CsRbGeCl$_{6}$(331) slab (space group F$\bar{4}$3m) | r²SCAN+rVV10 | surface energy 0.2 J/m²
Cs$_{2}$BeGeTe$_{4}$(011) slab (space group Fddd) | r²SCAN+rVV10 | surface energy 0.2 J/m²
Ca$_{3}$Mg$_{6}$SnGeSi$_{3}$(0001) slab (space group P6$_{3}$) | r2SCAN meta-GGA (remark: may be polar) | surface energy 1.0 J/m²
Cs$_{2}$TlAs$_{7}$(100) slab (space group P2$_{1}$2$_{1}$2$_{1}$) | r²SCAN+rVV10 | surface energy 0.2 J/m²
ordered BiBr$_{2.5}$Cl$_{0.5}$(22$\bar{1}$) slab (space group Pm) | r²SCAN+rVV10 (remark: perhaps lowered by a distortion) | surface energy 0.2 J/m²
Mg$_{2}$WBe$_{3}$C$_{4}$(10$\bar{1}$0) slab (space group P$\bar{3}$m1) | r2SCAN meta-GGA | surface energy 1.9 J/m²
Cs$_{3}$AlSb$_{2}$(010) slab (space group P2$_{1}$/c) | r²SCAN+rVV10 (remark: perhaps lowered by a distortion) | surface energy 0.3 J/m²
Rb$_{2}$TiIr$_{2}$WO$_{12}$(011) slab (space group Cm) | r2SCAN meta-GGA | surface energy 0.7 J/m²
MnZn$_{3}$(11$\bar{2}$0) slab (space group P6$_{3}$/mmc) | r2SCAN meta-GGA | surface energy 1.2 J/m²
BeSnP$_{2}$(101) slab (space group I$\bar{4}$2d) | r2SCAN meta-GGA | surface energy 1.0 J/m²
MnCo$_{7}$(211) slab (space group Im$\bar{3}$m) | r2SCAN meta-GGA | surface energy 2.6 J/m²
ZnIn2GeN4 (space group I-42m), (100) surface | r²SCAN+rVV10 | surface energy 2.2 J/m²
LiBaAgSiTe$_{4}$(121) slab (space group I$\bar{4}$) | r2SCAN meta-GGA | surface energy 0.3 J/m²
Li$_{3}$NiIr$_{5}$Zn(001) slab (space group P1) | r2SCAN meta-GGA | surface energy 1.8 J/m²
ordered Ge$_{0.75}$Si$_{0.25}$O$_{2}$(221) slab (space group Cmmm) | r2SCAN meta-GGA | surface energy 1.4 J/m²
Ca$_{11}$Fe$_{2}$N$_{10}$(112) slab (space group Cm) | r2SCAN meta-GGA (remark: may be polar) | surface energy 0.9 J/m²
Na2Cd3SnO6 (space group Fddd), (001) surface | r2SCAN meta-GGA | surface energy 0.9 J/m²
LiAlGe$_{6}$(310) slab (space group P$\bar{1}$) | r²SCAN+rVV10 | surface energy 1.1 J/m²
Rh$_{2}$Si(111) slab (space group Fm$\bar{3}$m) | r2SCAN meta-GGA | surface energy 1.9 J/m²
Zn$_{14}$Ta$_{13}$S$_{15}$(001) slab (space group P$\bar{4}$m2) | r2SCAN meta-GGA (remark: perhaps lowered by a distortion) | surface energy 0.7 J/m²
TiSn$_{7}$O$_{16}$(010) slab (space group Immm) | r2SCAN meta-GGA | surface energy 1.2 J/m²
(C$_{2}$H$_{6}$)(CH$_{4}$)(HCl)$_{2}$(PBrF$_{2}$) (space group P1), (112) surface plane | r²SCAN+rVV10 (remark: perhaps lowered by a distortion) | surface energy 0.1 J/m²
TiCuGe (space group Pnma), (013) surface | r²SCAN+rVV10 | surface energy 2.0 J/m²
TlBa$_{6}$Zr$_{6}$TaO$_{21}$(21$\bar{3}$1) slab (space group R$\bar{3}$) | r2SCAN meta-GGA | surface energy 1.1 J/m²